Simulation summary

| crystal | case | method | remark | conduction band minimum below the vacuum level [eV] |
|---|---|---|---|---|
| HfZr<sub>2</sub>S<sub>6</sub> | 2D sheet | DFT-PBEsol | - | 5.3 |
| ordered Bi<sub>2</sub>S<sub>1.5</sub>Se<sub>1.5</sub> | 2D sheet | SCAN | - | 5.3 |
| Sb2S3 | sheet, +2% biaxial strain in its plane | r2SCAN+D4 | - | 4.8 |
| NbReS<sub>4</sub> | 2D sheet, biaxial in-plane strain ε = +0.8% | DFT-PBE | - | 4.6 |
| AgBiCl<sub>4</sub> | 2D sheet, constrained to the NaBiCl<sub>4</sub> lattice | HSE06@PBE | - | 4.3 |
| BiAsSeTe<sub>2</sub> | 2D sheet | DFT-r2SCAN | - | 4.5 |
| ordered Sn<sub>0.5</sub>Ge<sub>0.5</sub>S<sub>2</sub> | 2D sheet, uniaxial ΔL/L<sub>0</sub> = +2% along the in-plane direction orthogonal to a shortest lattice vector | WC | - | 6.0 |
| PdSeO3 | sheet, -1.5% biaxial strain in its plane | DFT-PBEsol | - | 4.1 |
| gallium(II) sulfide | 2D sheet, +1.5% in-plane uniaxial strain perpendicular to the shortest lattice vector, other dimensions fixed | DFT-PBE | - | 3.6 |
| germanium monosulfide | 2D sheet | DFT-r2SCAN | - | 3.1 |
| germanium selenide | 2D sheet, biaxial in-plane strain ε = +0.5% | DFT (LDA) | - | 3.6 |
| manganese(II) bromide | 2D sheet, biaxial in-plane strain ε = +0.5% | DFT-PBEsol | - | 4.5 |
| zinc oxide | 2D sheet | DFT-r2SCAN | - | 3.1 |
| GeBiSbS<sub>4</sub> | 2D sheet | DFT-r2SCAN | doubtful | 6.0 |
| ScBiSe<sub>2</sub>Te | 2D sheet | HSE06+D3(BJ) | doubtful | 3.9 |
| MoWSe4 | sheet | DFT-r2SCAN | - | 5.2 |